Simulation summary

With LAK, we obtain for the (110) VAlO4 surface in Cmcm (d_slab = 9.1 Å) (remark: doubtful: it includes the strain energy of another functional's geometry) a surface energy of 1.66 J/m².
With DFT-PBEsol, we obtain for the (001) Cu2Au4Sr3 surface in C2/m (d_slab = 8.4 Å) a surface energy of 0.65 J/m².